magnesium-doped GaP with a dopant concentration of 10^18.9 cm⁻³, annealed at 500 °C after growth at 1000 °C, an anion share of 0.8 and a hydrogen partial pressure of 10^−2 bar by VASP (PBEsol) (remark: in holes, at the solubility limit) -> base-10 logarithm of the doping limit per cm³ 19.38
rhombohedral RbIO₃ (R3m, #160) by DFT (r2SCAN) -> hole self-trapping energy 0.24 eV, depth of the hole polaron level 1.65 eV